Simulation summary

[HSE06] CoPd2(100) surface (C2/m, no. 12), slab thickness = 14.5 Å: N(E) within ~0.2 eV of EF = 0.294 states/eV per atom, spin polarization near EF = -30.05 %, maximum site-projected spin moment = 2.501 μ_B
[PBEsol+DMFT] Ru4Co4Ni3Rh (Fmm2, no. 42): theoretical VBM–CBM gap = 0.00 eV
[LDA] GaBP2 (Pm), neutral Ga interstitial, 24-atom cell: theoretical largest Eg near the Fermi energy = 0.388 eV, theoretical E_LUMO − E_HOMO = 0.000 eV
[r²SCAN] PdTe2 (P-3m1), In substituting for Pd, 1 in 9: a-axis length = 4.101 Å, unit-cell parameter c = 5.306 Å, doped-site bond distance d_avg, averaged over the 6 nearest neighbours = 2.899 Å, volume change per atom = 3.187 %
[LDA+SOC] CaLaAl2Si2 (P-3m1, no. 164), Zr_Ca defect, 1 out of 4: N(E) within ~0.4 eV of EF = 0.377 states/eV per atom
[r²SCAN] TaVRuAl(110) surface (F-43m, no. 216), slab thickness = 6.6 Å: electron work function = 4.60 eV
[GGA-PBEsol] YSc3Al4N8 (Cm, no. 8), V_Sc^0 defect (site 2 of 3), 64-atom simulation cell, with respect to the elemental phases: E_f = 8.40 eV
[r2SCAN+SOC] Y2TeS (P63/mmc, no. 194), N_S defect, 1 out of 8: N(E) within ~0.4 eV of EF = 0.297 states/eV per atom
[HSE06] Sc3Zr2Co2, (001)-oriented slab, roughly 15 angstroms thick, using the ordered phase's crystallographic axes: electron work function = 2.73 eV
[GGA-PBEsol] MgCu2SiS2Se2 (Fmm2, no. 42) (remark: without LO-TO splitting): highest Γ-point phonon frequency = 462 1/cm
[r2SCAN+D3(BJ)-ATM] Ti4AlN3 MAX phase, Ta_Al defect, 25% Ta doping (remark: doubtful: the moment doesn't fit the electron count, so bands are partly filled on this k-mesh): net μ_spin per cell = 1.009 μ_B, maximum site-projected spin moment = 0.192 μ_B
[r²SCAN] Cd2SeTe(010) surface (Cm, no. 8), slab thickness = 4.5 Å: IP = 5.96 eV